First-principles data

| compound | system | functional | remark | result |
|---|---|---|---|---|
| formation of CoCl and CH$_{3}$Cl from CoCl$_{2}$ and CH$_{3}$ via gas-phase abstraction | - | r²SCAN-D4//ωB97X-D3(BJ) | the same calculation in ωB97M-V missed its lab check on transition metals' reaction enthalpies | ΔH of reaction at 298 K 75.4 kJ mol⁻¹ |
| gas-phase reaction CFCOH → CHF + CO | - | RPBE//PBE0-D3(BJ) | not checked against measurements | molar reaction enthalpy at 298 K 53.9 kJ mol⁻¹ |
| gas-phase reaction CH3CH(CH3)OH → CH3CHOH + CH3 | - | rev-vdW-DF2//PBE0-D3(BJ) | not checked against measurements | molar reaction enthalpy at 298 K 348.4 kJ mol⁻¹ |
| insertion channel of the gas-phase SiH$_{2}$ + InCl$_{3}$ reaction leading to In(SiH$_{2}$Cl)Cl$_{2}$ | - | PBE0-D3(BJ)//ωB97X-D3(BJ) | - | ΔH of reaction at 298 K -271.3 kJ mol⁻¹ |
| gas-phase reaction Al(CH3CH(CH2)CH3)2(CH3O) → Al(CH3CH(CH2)CH3)(CH3O)(CH3) + CH3CHCH2 | - | CCSD(T)//PBE0-D3(BJ) | the same calculation in ωB97M-V missed its lab check | molar reaction enthalpy at 298 K 74.5 kJ mol⁻¹ |
| the gas-phase protolysis Ir(MeCp)(cod) + HCl → Ir(cod)Cl + MeCpH | MeCpH: 1-methylcyclopentadiene, cod: 1,5-cyclooctadiene | r²SCAN-D4//ωB97X-D3(BJ) | the same calculation in ωB97M-V missed its lab check on transition metals' reaction enthalpies | ΔH of reaction at 298 K 89.1 kJ mol⁻¹ |
| gas-phase reaction Al(iPr-amd)I2 → AlHI2 + CH3CH(CH3)NC(CH3)NC(CH3)CH3 | iPr-amd: N,N'-diisopropylacetamidinate | CCSD(T)//PBE0-D3(BJ) | not checked against measurements | molar reaction enthalpy at 298 K 314.0 kJ mol⁻¹ |
| gas-phase reaction CH3CHNH → CH3CN + H2 | - | PBE0-D3(BJ) | not checked against measurements | molar reaction enthalpy at 298 K 59.1 kJ mol⁻¹; molar reaction entropy at 298 K, 1 bar 111 J/(mol K) |
| gas-phase reaction Ti(C5Me5)(OMe)3 + SiH4 → Ti(C5Me5)H(OMe)2 + SiH3(OMe) | - | ωB97M-V//PBE0-D3(BJ) | not checked against measurements | enthalpy change of the reaction at 298 K 39.1 kJ mol⁻¹; ΔG$_{r}$ at 298 K and 1 bar 29 kJ mol⁻¹; ΔG$_{r}$ at 500 K and 1 bar 22 kJ mol⁻¹; ΔG$_{r}$ at 700 K and 1 bar 14 kJ mol⁻¹ |
| gas-phase reaction cyclo[CH2CH2CH2CH2CH2] → cyclo[CH2CH2CH2CHCH] + H2 | - | r²SCAN-D4//PBE0-D3(BJ) | not checked against measurements | molar reaction enthalpy at 298 K 114.6 kJ mol⁻¹ |
| vapor-phase abstraction reaction of IrF$_{6}$ with hydrogen atoms producing IrF$_{5}$ and HF | - | PW6B95-D3(BJ)//ωB97X-D3(BJ) | the same calculation in ωB97M-V missed its lab check on transition metals' reaction enthalpies; a ground state's spin is unsure; strong spin-orbit coupling is left out | ΔH of reaction at 298 K -240.7 kJ mol⁻¹ |
| gas-phase protolysis Nb((CH3)3CN)(N(CH3)2)3 + HCl → Nb((CH3)3CN)(N(CH3)2)2Cl + HN(CH3)2 | - | ωB97M-V//ωB97X-D3(BJ) | this method missed its lab check on transition metals' reaction enthalpies | ΔH of reaction at 298 K -98.2 kJ mol⁻¹; Gibbs free energy of the products relative to the reactants at 100 °C and 1 bar -110.9 kJ mol⁻¹; Gibbs free energy of the products relative to the reactants at 200 °C and 1 bar -114.3 kJ mol⁻¹; Gibbs free energy of the products relative to the reactants at 300 °C and 1 bar -117.5 kJ mol⁻¹; Gibbs free energy of the products relative to the reactants at 400 °C and 1 bar -120.6 kJ mol⁻¹ |